Computed values

formula & space group & method & lowest optical phonon frequency at Γ (imaginary shown as negative) [cm-1] \\
\hline
TaNb$_{3}$AsN$_{3}$ & Pmm2 & r²SCAN & 63.81 \\